K2Sn2O3 (space group I213) by r²SCAN -> electron density-of-states effective mass 2.51 mₑ, lightest principal electron mass 0.95 mₑ, maximum directional electron effective mass 0.95 mₑ, vertical energy gap from the conduction band edge to the next band up 0.21 eV, DOS effective mass md* for holes 0.26 mₑ, mh* along the lightest direction 0.27 mₑ
stannite Cu2HgGeS4 (space group I-42m, #121) by r2SCAN+rVV10 -> electron density-of-states effective mass 0.09 mₑ, lightest principal electron mass 0.09 mₑ, maximum directional electron effective mass 0.11 mₑ, vertical energy gap from the conduction band edge to the next band up 1.95 eV, DOS effective mass md* for holes 1.21 mₑ, mh* along the lightest direction 0.78 mₑ
ZrAsBr (space group Pmmn) by r2SCAN+D4 -> electron density-of-states effective mass 2.46 mₑ, minimum CB to CB+1 separation ΔE_min around the CBM 0.00 eV, lightest principal electron mass 0.76 mₑ, maximum directional electron effective mass 2.93 mₑ, vertical energy gap from the conduction band edge to the next band up 0.16 eV, DOS effective mass md* for holes 0.70 mₑ
PbNbNBr4 (space group C2, #5) by r2SCAN+rVV10 -> electron density-of-states effective mass 3.46 mₑ, lightest principal electron mass 0.36 mₑ, vertical energy gap from the conduction band edge to the next band up 1.84 eV, DOS effective mass md* for holes 2.22 mₑ, mh* along the lightest direction 0.17 mₑ, largest principal effective mass of holes 36.63 mₑ
SrGeI4 (space group P2_1/m, #11) by r2SCAN+rVV10 -> electron density-of-states effective mass 2.13 mₑ, lightest principal electron mass 0.24 mₑ, vertical energy gap from the conduction band edge to the next band up 0.21 eV, DOS effective mass md* for holes 7.19 mₑ, mh* along the lightest direction 1.29 mₑ, largest principal effective mass of holes 16.57 mₑ
thorium nitride iodide (space group P4/nmm, #129) by r2SCAN+D4 -> electron density-of-states effective mass 1.17 mₑ, minimum CB to CB+1 separation ΔE_min around the CBM 0.61 eV, lightest principal electron mass 0.58 mₑ, maximum directional electron effective mass 9.19 mₑ, vertical energy gap from the conduction band edge to the next band up 0.70 eV, DOS effective mass md* for holes 5.86 mₑ
Rb2NaScI6 (space group Fm-3m) by r2SCAN+rVV10 -> electron density-of-states effective mass 8.98 mₑ, lightest principal electron mass 2.41 mₑ, maximum directional electron effective mass 2.41 mₑ, vertical energy gap from the conduction band edge to the next band up 0.36 eV, DOS effective mass md* for holes 4.94 mₑ, mh* along the lightest direction 1.19 mₑ
CuTe2I (space group P2_1/c, #14) by r2SCAN+rVV10 -> electron density-of-states effective mass 1.47 mₑ, lightest principal electron mass 0.72 mₑ, maximum directional electron effective mass 3.52 mₑ, vertical energy gap from the conduction band edge to the next band up 0.55 eV, DOS effective mass md* for holes 5.30 mₑ, mh* along the lightest direction 1.09 mₑ
NaTi2N3 (space group I4/mmm) by r²SCAN -> electron density-of-states effective mass 1.13 mₑ, lightest principal electron mass 0.25 mₑ, vertical energy gap from the conduction band edge to the next band up 2.40 eV, DOS effective mass md* for holes 1.24 mₑ, mh* along the lightest direction 0.55 mₑ, largest principal effective mass of holes 1.03 mₑ
LiCaFeAs2 (space group Cmc2_1, #36) by r²SCAN -> electron density-of-states effective mass 2.38 mₑ, lightest principal electron mass 1.09 mₑ, maximum directional electron effective mass 5.86 mₑ, vertical energy gap from the conduction band edge to the next band up 0.31 eV, DOS effective mass md* for holes 3.96 mₑ, mh* along the lightest direction 0.31 mₑ
chromium oxybromide (space group Pmmn, #59) by r2SCAN+rVV10 -> electron density-of-states effective mass 1.59 mₑ, lightest principal electron mass 1.08 mₑ, maximum directional electron effective mass 3.09 mₑ, vertical energy gap from the conduction band edge to the next band up 0.53 eV, DOS effective mass md* for holes 0.91 mₑ, mh* along the lightest direction 0.49 mₑ
GaTeBr (space group Pnnm, #58) by r2SCAN+D4 -> electron density-of-states effective mass 1.21 mₑ, minimum CB to CB+1 separation ΔE_min around the CBM 0.00 eV, lightest principal electron mass 0.22 mₑ, maximum directional electron effective mass 2.33 mₑ, vertical energy gap from the conduction band edge to the next band up 0.19 eV, DOS effective mass md* for holes 1.01 mₑ
Gd2S3-type yttrium(III) oxide (space group Pnma, #62) by r²SCAN -> electron density-of-states effective mass 0.69 mₑ, lightest principal electron mass 0.68 mₑ, maximum directional electron effective mass 0.73 mₑ, vertical energy gap from the conduction band edge to the next band up 0.82 eV, DOS effective mass md* for holes 5.64 mₑ, mh* along the lightest direction 1.90 mₑ
1T-zirconium diselenide (space group P-3m1, #164) by r2SCAN+D4 -> electron density-of-states effective mass 1.75 mₑ, minimum CB to CB+1 separation ΔE_min around the CBM 2.05 eV, lightest principal electron mass 0.44 mₑ, maximum directional electron effective mass 1.55 mₑ, vertical energy gap from the conduction band edge to the next band up 2.21 eV, DOS effective mass md* for holes 2.59 mₑ
WMoTe4 (space group P-6m2) by r²SCAN -> electron density-of-states effective mass 1.65 mₑ, lightest principal electron mass 0.50 mₑ, maximum directional electron effective mass 0.51 mₑ, vertical energy gap from the conduction band edge to the next band up 0.74 eV, DOS effective mass md* for holes 1.23 mₑ, mh* along the lightest direction 0.61 mₑ
galena (lead sulphide) (space group Fm-3m, #225) by r2SCAN+rVV10 -> electron density-of-states effective mass 0.45 mₑ, lightest principal electron mass 0.19 mₑ, maximum directional electron effective mass 0.19 mₑ, vertical energy gap from the conduction band edge to the next band up 1.58 eV, DOS effective mass md* for holes 0.39 mₑ, mh* along the lightest direction 0.16 mₑ; vs experimental value: electron mass = 0.16 m_e (300 K, n-type, 1-17e17 cm-3, apparent Faraday mass assuming spherical energy surfaces, Faraday rotation), hole mass = 0.1 m_e (halite, density-of-states)
BaBi2Nb2O9 (space group I4/mmm) by r²SCAN -> electron density-of-states effective mass 1.16 mₑ, lightest principal electron mass 0.31 mₑ, vertical energy gap from the conduction band edge to the next band up 0.05 eV, DOS effective mass md* for holes 4.65 mₑ, mh* along the lightest direction 1.84 mₑ, separation ΔE between the top valence band and the next lower band at the hole band edge 0.02 eV
GaPSeS3 (space group P2_1/c, #14) by r2SCAN+rVV10 -> electron density-of-states effective mass 1.93 mₑ, lightest principal electron mass 0.75 mₑ, maximum directional electron effective mass 2.06 mₑ, vertical energy gap from the conduction band edge to the next band up 0.21 eV, DOS effective mass md* for holes 2.31 mₑ, mh* along the lightest direction 1.47 mₑ
Tl5Se2Cl (space group P4/ncc, #130) by r2SCAN+rVV10 -> electron density-of-states effective mass 0.43 mₑ, lightest principal electron mass 0.30 mₑ, maximum directional electron effective mass 0.48 mₑ, vertical energy gap from the conduction band edge to the next band up 0.24 eV, DOS effective mass md* for holes 0.26 mₑ, mh* along the lightest direction 0.16 mₑ
Ca3In2As4 (space group Pnnm, #58) by r2SCAN+rVV10 -> electron density-of-states effective mass 0.11 mₑ, lightest principal electron mass 0.11 mₑ, maximum directional electron effective mass 0.15 mₑ, vertical energy gap from the conduction band edge to the next band up 0.24 eV, DOS effective mass md* for holes 0.35 mₑ, mh* along the lightest direction 0.13 mₑ
CsLiMnS2 (space group I-4m2, #119) by r²SCAN -> electron density-of-states effective mass 3.57 mₑ, lightest principal electron mass 1.41 mₑ, maximum directional electron effective mass 7.04 mₑ, vertical energy gap from the conduction band edge to the next band up 0.24 eV, DOS effective mass md* for holes 1.28 mₑ, mh* along the lightest direction 1.27 mₑ
Li3VSe4 (space group P-43m, #215) by r²SCAN -> electron density-of-states effective mass 3.748 mₑ, lightest principal electron mass 2.59 mₑ, maximum directional electron effective mass 2.59 mₑ, vertical energy gap from the conduction band edge to the next band up 0.00 eV, DOS effective mass md* for holes 3.852 mₑ, mh* along the lightest direction 1.639 mₑ
AgCu2NbSe4 (space group P-42m) by r²SCAN -> electron density-of-states effective mass 1.176 mₑ, lightest principal electron mass 1.032 mₑ, maximum directional electron effective mass 1.655 mₑ, vertical energy gap from the conduction band edge to the next band up 0.74 eV, DOS effective mass md* for holes 1.51 mₑ, mh* along the lightest direction 0.549 mₑ
inverse spinel magnesium indium sulfide (space group Imma, #74) by r2SCAN+rVV10 -> electron density-of-states effective mass 0.17 mₑ, lightest principal electron mass 0.15 mₑ, maximum directional electron effective mass 0.20 mₑ, vertical energy gap from the conduction band edge to the next band up 0.49 eV, DOS effective mass md* for holes 8.98 mₑ, mh* along the lightest direction 1.21 mₑ
AgYTe2 (space group P3m1) by r2SCAN+rVV10 -> electron density-of-states effective mass 1.98 mₑ, lightest principal electron mass 0.56 mₑ, maximum directional electron effective mass 1.24 mₑ, vertical energy gap from the conduction band edge to the next band up 1.60 eV, DOS effective mass md* for holes 1.37 mₑ, mh* along the lightest direction 0.34 mₑ
Ag3P16I3 (space group Pmn2_1, #31) by r²SCAN -> electron density-of-states effective mass 0.36 mₑ, lightest principal electron mass 0.14 mₑ, maximum directional electron effective mass 0.92 mₑ, vertical energy gap from the conduction band edge to the next band up 0.42 eV, DOS effective mass md* for holes 1.06 mₑ, mh* along the lightest direction 0.13 mₑ
AgCuI2 (space group F-43m, #216) by r2SCAN+D4 -> electron density-of-states effective mass 0.19 mₑ, minimum CB to CB+1 separation ΔE_min around the CBM 1.05 eV, lightest principal electron mass 0.20 mₑ, maximum directional electron effective mass 0.20 mₑ, vertical energy gap from the conduction band edge to the next band up 1.12 eV, DOS effective mass md* for holes 2.69 mₑ
NaSnP (space group P63mc) by r²SCAN -> electron density-of-states effective mass 1.088 mₑ, lightest principal electron mass 0.263 mₑ, maximum directional electron effective mass 0.495 mₑ, vertical energy gap from the conduction band edge to the next band up 0.99 eV, DOS effective mass md* for holes 2.714 mₑ, mh* along the lightest direction 0.18 mₑ
Ag2TeBr6 (space group P-31m, #162) by r2SCAN+rVV10 -> electron density-of-states effective mass 2.14 mₑ, lightest principal electron mass 0.74 mₑ, maximum directional electron effective mass 1.06 mₑ, vertical energy gap from the conduction band edge to the next band up 0.11 eV, DOS effective mass md* for holes 9.29 mₑ, mh* along the lightest direction 2.54 mₑ
CaTiN2 (space group P4/nmm) by r²SCAN -> electron density-of-states effective mass 1.13 mₑ, lightest principal electron mass 0.23 mₑ, vertical energy gap from the conduction band edge to the next band up 1.80 eV, DOS effective mass md* for holes 1.23 mₑ, mh* along the lightest direction 0.43 mₑ, largest principal effective mass of holes 1.70 mₑ
Na3Ge3AsP2 (space group R3m) by r²SCAN -> electron density-of-states effective mass 0.955 mₑ, lightest principal electron mass 0.237 mₑ, maximum directional electron effective mass 0.447 mₑ, vertical energy gap from the conduction band edge to the next band up 0.74 eV, DOS effective mass md* for holes 3.536 mₑ, mh* along the lightest direction 0.18 mₑ
Ga4P3SCl (space group Pca2_1, #29) by r2SCAN+D4 -> electron density-of-states effective mass 3.63 mₑ, minimum CB to CB+1 separation ΔE_min around the CBM 0.00 eV, lightest principal electron mass 0.55 mₑ, maximum directional electron effective mass 21.25 mₑ, vertical energy gap from the conduction band edge to the next band up 0.05 eV, DOS effective mass md* for holes 1.06 mₑ